{"formula": "Mg substituted on the Co sublattice at the Si-terminated CoSi₂(111) ‖ N-terminated WC-type TaN(0001) coincidence interface", "case": "lowest-energy site, one solute atom per 0.86 nm², 7:12 surface unit cell match, twist angle 10.9°, TaN strain -2.2% and -2.2%", "xc": "DFT (r2SCAN)", "remark": "an idealized interface, with no sites tried inside the TaN; a lower structure may exist; the clean interface may be only metastable", "shortest Mg-N distance from the solute [Å]": 2.00, "shortest Mg-Si distance from the solute [Å]": 2.65, "Bader charge of the Mg solute [e]": 1.67, "Voronoi volume of the Mg solute [Å³]": 13.5}